Within GGA-PBEsol, Bi substituting for Al (next to 10 Al and 2 Mo) in MoAl5 (R-3c) (10% Bi) is found to have a DOS within ~0.4 eV of EF of 0.437 states/eV per atom.